compound	space group	method	remark	result
hexagonal Li8SiO6	P63cm, hexagonal	HSE	-	calculated E_g^dir 6.46 eV; calculated fundamental gap including spin–orbit effects 6.45 eV
monoclinic Ag3RhF6	P21/c, monoclinic	HSE	-	calculated E_g^dir 3.02 eV; calculated fundamental gap including spin–orbit effects 2.98 eV
orthorhombic FrY2CuS4	Cmcm, orthorhombic	HSE	-	calculated E_g^dir 1.98 eV; calculated fundamental gap including spin–orbit effects 1.95 eV; calculated smallest direct gap including spin–orbit coupling (SOC) 1.97 eV
Cm2Tc2O7	Fd-3m	HSE	-	calculated E_g^dir 2.89 eV
CaAgSeBr	R-3m	HSE	-	calculated E_g^dir 2.63 eV; calculated fundamental gap including spin–orbit effects 2.54 eV
CsMn(SeO4)2	C2/m	HSE	-	calculated E_g^dir 2.81 eV
monoclinic K3CeCr2O8	Cm, monoclinic	HSE	-	calculated E_g^dir 1.74 eV
rhombohedral KCmSe2	R-3m, rhombohedral	HSE	-	calculated E_g^dir 2.78 eV; calculated fundamental gap including spin–orbit effects 2.62 eV
K2PtNp3O12	R-3m	HSE	-	calculated E_g^dir 2.58 eV
monoclinic Tl3Pr2DyTe6	C2/m, monoclinic	HSE	4f levels left out	calculated E_g^dir 1.73 eV; calculated fundamental gap including spin–orbit effects 0.83 eV; calculated smallest direct gap including spin–orbit coupling (SOC) 1.53 eV
tetragonal Pd2VO6	P42/mnm, tetragonal	HSE	-	calculated E_g^dir 1.42 eV
rhombohedral MoTeS	R3m, rhombohedral	HSE	-	calculated E_g^dir 1.84 eV; calculated fundamental gap including spin–orbit effects 0.92 eV; calculated smallest direct gap including spin–orbit coupling (SOC) 1.67 eV
hexagonal Sr3Co(CN)3	P63/m, hexagonal	HSE	-	calculated E_g^dir 2.02 eV; calculated fundamental gap including spin–orbit effects 1.69 eV
rhombohedral ZnSb2Te	R3m, rhombohedral	HSE	-	calculated E_g^dir 0.49 eV; calculated fundamental gap including spin–orbit effects 0.10 eV; calculated smallest direct gap including spin–orbit coupling (SOC) 0.22 eV
monoclinic KHIBr	Pm, monoclinic	HSE	-	calculated E_g^dir 4.94 eV; calculated fundamental gap including spin–orbit effects 4.62 eV; calculated smallest direct gap including spin–orbit coupling (SOC) 4.64 eV
RbTlAgF3	P21/m	HSE	-	calculated E_g^dir 3.02 eV; calculated fundamental gap including spin–orbit effects 2.25 eV; calculated smallest direct gap including spin–orbit coupling (SOC) 3.00 eV
trigonal GdPtCrO6	P-31c, trigonal	HSE	-	calculated E_g^dir 0.97 eV
monoclinic K3NpSb2Te6	C2/m, monoclinic	HSE	-	calculated E_g^dir 2.00 eV
monoclinic Cs2CeAg2Se4	C2/m, monoclinic	HSE	-	calculated E_g^dir 1.45 eV; calculated fundamental gap including spin–orbit effects 1.07 eV; calculated smallest direct gap including spin–orbit coupling (SOC) 1.33 eV
monoclinic Tl8HgO4	C2/m, monoclinic	HSE	-	calculated E_g^dir 0.76 eV; calculated fundamental gap including spin–orbit effects 0.00 eV
orthorhombic FrAlH2	Cmcm, orthorhombic	HSE	-	calculated E_g^dir 1.40 eV; calculated fundamental gap including spin–orbit effects 1.33 eV; calculated smallest direct gap including spin–orbit coupling (SOC) 1.40 eV
monoclinic AgInAs2O7	C2/c, monoclinic	HSE	-	calculated E_g^dir 2.97 eV; calculated fundamental gap including spin–orbit effects 2.78 eV
monoclinic Ca2AlTiO5	Cc, monoclinic	r2SCAN+U	-	calculated E_g^dir 1.17 eV
tetragonal LiCuGa2Se4	I-42m, tetragonal	HSE	-	calculated E_g^dir 1.59 eV; calculated fundamental gap including spin–orbit effects 1.53 eV
monoclinic BaSr2CaTe4	P2/m, monoclinic	HSE	-	calculated E_g^dir 2.33 eV; calculated fundamental gap including spin–orbit effects 2.03 eV; calculated smallest direct gap including spin–orbit coupling (SOC) 2.03 eV
rhombohedral KTl2ScCl6	R-3, rhombohedral	HSE	-	calculated E_g^dir 4.91 eV; calculated fundamental gap including spin–orbit effects 4.73 eV; calculated smallest direct gap including spin–orbit coupling (SOC) 4.73 eV
triclinic RbTlCoO3	P-1, triclinic	HSE	-	calculated E_g^dir 1.46 eV; calculated fundamental gap including spin–orbit effects 1.43 eV
monoclinic Li4CrTaO6	C2, monoclinic	HSE	-	calculated E_g^dir 4.87 eV; calculated fundamental gap including spin–orbit effects 4.83 eV
rhombohedral LaInTe2	R-3m, rhombohedral	HSE	-	calculated E_g^dir 1.56 eV; calculated fundamental gap including spin–orbit effects 0.52 eV; calculated smallest direct gap including spin–orbit coupling (SOC) 1.46 eV
trigonal RaFeIO6	P312, trigonal	r²SCAN	-	calculated E_g^dir 1.50 eV; calculated fundamental gap including spin–orbit effects 1.47 eV
monoclinic Am(SO4)(OH)	P21/c, monoclinic	r²SCAN	-	calculated E_g^dir 0.61 eV; calculated fundamental gap including spin–orbit effects 0.27 eV
tetragonal NH4AlF4	P42/mbc, tetragonal	r2SCAN+rVV10	-	calculated E_g^dir 7.90 eV